Simulation summary

SrGaAl in P4/nmm | DFT-r2SCAN | electric field gradient V_zz at Sr: 1.31 ×10²¹ V/m² | quadrupole asymmetry parameter for strontium: 0.00 | magnitude of e²qQ/h at the Sr site: 9.63 MHz | highest Sr NQR frequency: 1.60 MHz | electric field gradient V_zz at Ga: -0.23 ×10²¹ V/m² | quadrupole asymmetry parameter for gallium: 0.00
Co₂AlGe in P4/mmm | DFT-r2SCAN | electric field gradient V_zz at Co: -1.65 ×10²¹ V/m² | quadrupole asymmetry parameter for cobalt: 0.00 | magnitude of e²qQ/h at the Co site: 16.8 MHz | highest Co NQR frequency: 3.60 MHz | electric field gradient V_zz at Al: 0.96 ×10²¹ V/m² | quadrupole asymmetry parameter for aluminum: 0.00
AgInSiSe₄ in I4̄ | r2SCAN+rVV10 | electric field gradient V_zz at Ag: 1.40 ×10²¹ V/m² | quadrupole asymmetry parameter for silver: 0.00 | electric field gradient V_zz at In: -0.84 ×10²¹ V/m² | quadrupole asymmetry parameter for indium: 0.00 | magnitude of e²qQ/h at the In site: 15.7 MHz | highest In NQR frequency: 2.61 MHz
RbLiHfSe₃ in P2₁/m | r2SCAN+rVV10 | electric field gradient V_zz at Rb: -3.01 ×10²¹ V/m² | quadrupole asymmetry parameter for rubidium: 0.73 | magnitude of e²qQ/h at the Rb site: 9.72 MHz | highest Rb NQR frequency: 5.28 MHz | electric field gradient V_zz at Li: 0.026 ×10²¹ V/m² | quadrupole asymmetry parameter for lithium: 0.18